* (112̄0)-oriented Li₂Si surface (R3̄m), 8.6 Å thick film: LDA density of states within about 0.2 eV of the Fermi energy 0.210 states/eV per atom
* BaSr2Nb3O9 (P-3m1): r²SCAN (remark: doubtful: it includes the strain energy of another functional's geometry) SrNbO₃–BaNbO₃ mixing energy (Pm3̄m endmembers as reference) 2.499 meV/atom
* (001)-oriented FeSi-type osmium monosilicide surface (P2₁3), 9.5 Å thick film: r²SCAN work function φ 4.9 eV
* (001)-oriented perovskite barium zirconium sulfide surface, 3.5 Å thick film: GGA-PBE surface energy per unit area 0.8 J/m^2